* P6/mmm MgB2(10-10) on P42/mmc PtS(100): r²SCAN+rVV10 with HSE06 band edges (remark: this method failed a lab check: a barrier's change between two metals on one substrate) n-type Schottky barrier height 0.62 eV, p-type Schottky barrier height 0.94 eV
* β-Al0.75Ga1.25O3/β-Al0.25Ga1.75O3 heterojunction, strained to β-Al0.75Ga1.25O3 (−201): a dielectric-dependent hybrid+SOC (remark: this method failed a lab check: barrier for holes) band offset VBM(β-Al0.75Ga1.25O3) − VBM(β-Al0.25Ga1.75O3) -0.117 eV